Formula  System  Theory  Remark  O 1s BE shift (initial state only) vs. mean O BE of the defect-free film [eV]  ΔE$_B$(O 1s, initial state) with respect to the same site in the defect-free cell [eV]
InGaZnO$_4$ quenched into the amorphous state at 270 K ps⁻¹  O atom (bonded to 2 In and 2 Zn; 2.57 Å from the defect) at an O vacancy holding one H (charge -1; as H on metal; the missing O was bonded to 2 In, 1 Ga and 1 Zn; nearest metals Zn at 1.8 Å, In at 1.8 Å, Ga at 1.9 Å, In at 2.7 Å and Ga at 3.3 Å)  r2SCAN  not checked against measurements; a learned potential made the glass; it may ionize in a larger cell; metals trap two of the electrons, and in HSE06 such forms are almost never as stable as charge +1; includes a lasting rearrangement of the glass; without the cell's charged background, about 0.2 eV higher per unit of positive charge; with the core hole its sign may differ  -0.31  0.27
In-Ga-Zn oxide (amorphous, 1:3:2 metal atomic ratio)  O atom (bonded to 1 In and 3 Zn; 3.30 Å from the defect) at an O vacancy (charge +2; the missing O was bonded to 1 In, 1 Ga and 1 Zn; nearest metals Zn at 2.4 Å, In at 2.9 Å, Ga at 3.2 Å, Ga at 3.3 Å and Ga at 3.4 Å)  r2SCAN  not checked against measurements; a learned potential made the glass; without the cell's charged background, about 0.2 eV higher per unit of positive charge; with the core hole its sign may differ  0.23  0.31
amorphous Ga2O3  O atom (bonded to 3 Ga; 2.65 Å from the defect) at interstitial H (charge -1; as H on metal; nearest metals Ga at 1.6 Å, Ga at 2.5 Å, Ga at 2.6 Å, Ga at 2.8 Å and Ga at 3.7 Å)  r2SCAN  not checked against measurements; a learned potential made the glass; usually not the lowest form at this charge; includes a lasting rearrangement of the glass; without the cell's charged background, about 0.2 eV higher per unit of positive charge; with the core hole its sign may differ  0.22  -0.51
amorphous In-Ga-Zn oxide (In:Ga:Zn = 10:1:1)  O atom (of a hydroxyl; neighbours Zn at 1.97 Å (which has 4 O), In at 2.28 Å (6 O), In at 2.45 Å (6 O); H at 0.992 Å; 0.99 Å from the defect) at interstitial H (charge -1; as a hydroxyl; nearest metals In at 2.6 Å, Zn at 2.6 Å, In at 2.7 Å, In at 2.8 Å and Zn at 2.9 Å)  r2SCAN  not checked against measurements; a learned potential made the glass; it may ionize in a larger cell; metals trap two of the electrons, and in HSE06 such forms are almost never as stable as charge +1; without the cell's charged background, about 0.2 eV higher per unit of positive charge; with the core hole its sign may differ  0.80  0.48
In-Ga-Zn oxide (amorphous, 3:2:1 metal atomic ratio)  O atom (neighbours Ga at 1.87 Å (which has 4 O), Ga at 1.92 Å (4 O), Ga at 1.92 Å (4 O); 2.65 Å from the defect) at an O vacancy holding one H (charge +1; as H on metal; the missing O was bonded to 2 In and 2 Ga; nearest metals Ga at 2.1 Å, In at 2.2 Å, In at 2.2 Å, Ga at 2.4 Å and In at 3.5 Å)  r2SCAN  not checked against measurements; a learned potential made the glass; without the cell's charged background, about 0.2 eV higher per unit of positive charge; with the core hole its sign may differ  0.91  0.46
In-Ga-Zn oxide (amorphous, 2:1:1 metal atomic ratio)  O atom (bonded to 3 In and 1 Ga; 2.91 Å from the defect) at interstitial H (charge -1; as a hydroxyl; nearest metals Zn at 2.4 Å, Ga at 2.9 Å, In at 2.9 Å, In at 2.9 Å and In at 3.0 Å)  r2SCAN  not checked against measurements; a learned potential made the glass; it may ionize in a larger cell; metals trap two of the electrons, and in HSE06 such forms are almost never as stable as charge +1; without the cell's charged background, about 0.2 eV higher per unit of positive charge; with the core hole its sign may differ  -0.22  -0.18
amorphous In-Ga oxide (In:Ga = 1:2)  O atom (bonded to 2 In and 1 Ga; 1.96 Å from the defect) at an O vacancy (charge +2; the missing O was bonded to 1 In and 2 Ga; nearest metals Ga at 1.8 Å, Ga at 2.2 Å, In at 2.7 Å, Ga at 3.5 Å and Ga at 3.5 Å)  r2SCAN  not checked against measurements; a learned potential made the glass; includes a lasting rearrangement of the glass; without the cell's charged background, about 0.2 eV higher per unit of positive charge; with the core hole its sign may differ  -0.22  0.16
In-Ga-Zn oxide (amorphous, 1:1:2 metal atomic ratio)  O atom (bonded to 1 Ga and 3 Zn; 2.73 Å from the defect) at an O vacancy holding one H (charge -1; as H on metal; the missing O was bonded to 1 In and 2 Zn; nearest metals Zn at 1.6 Å, Zn at 1.9 Å, In at 2.0 Å, Zn at 3.0 Å and Zn at 3.1 Å)  r2SCAN  not checked against measurements; a learned potential made the glass; it may ionize in a larger cell; metals trap two of the electrons, and in HSE06 such forms are almost never as stable as charge +1; without the cell's charged background, about 0.2 eV higher per unit of positive charge; with the core hole its sign may differ  0.39  0.04
In-Ga-Zn oxide (amorphous, 1:2:1 metal atomic ratio)  O atom (bonded to 1 In and 2 Ga; 2.74 Å from the defect) at an O vacancy holding two H (charge +2; as one H on metal and a hydroxyl; the missing O was bonded to 1 In, 2 Ga and 1 Zn; nearest metals Zn at 1.8 Å, In at 2.0 Å, Ga at 2.4 Å, Ga at 2.8 Å and Ga at 3.2 Å)  r2SCAN  not checked against measurements; a learned potential made the glass; includes a lasting rearrangement of the glass; without the cell's charged background, about 0.2 eV higher per unit of positive charge; with the core hole its sign may differ  0.18  0.30
In-Ga-Zn oxide (amorphous, 3:1:1 metal atomic ratio)  O atom (bonded to 2 In and 1 Zn; 2.99 Å from the defect) at an O vacancy holding one H (charge -1; as H on metal; the missing O was bonded to 2 In and 2 Zn; nearest metals Ga at 1.6 Å, In at 1.6 Å, Zn at 2.1 Å, Ga at 3.2 Å and Zn at 3.4 Å)  r2SCAN  not checked against measurements; a learned potential made the glass; it may ionize in a larger cell; metals trap two of the electrons, and in HSE06 such forms are almost never as stable as charge +1; without the cell's charged background, about 0.2 eV higher per unit of positive charge; with the core hole its sign may differ  -0.55  -0.01
In-Ga-Zn oxide (amorphous, 4:2:3 metal atomic ratio)  O atom (bonded to 3 In and 1 Zn; 3.74 Å from the defect) at interstitial H (charge +1; as a hydroxyl; nearest metals Zn at 2.3 Å, In at 2.6 Å, In at 2.6 Å, Zn at 2.6 Å and In at 3.0 Å)  r2SCAN  not checked against measurements; a learned potential made the glass; the structure isn't a minimum in HSE06; includes a lasting rearrangement of the glass; without the cell's charged background, about 0.2 eV higher per unit of positive charge; with the core hole its sign may differ  0.01  -0.12
In-Ga-Zn oxide (amorphous, 5:1:3 metal atomic ratio)  O atom (bonded to 3 In and 1 Zn; 2.60 Å from the defect) at an O vacancy holding one H (charge +1; as H on metal; the missing O was bonded to 3 In and 1 Zn; nearest metals Zn at 1.6 Å, In at 2.1 Å, In at 2.6 Å, Zn at 3.0 Å and In at 3.0 Å)  r2SCAN  not checked against measurements; a learned potential made the glass; without the cell's charged background, about 0.2 eV higher per unit of positive charge; with the core hole its sign may differ  0.31  0.43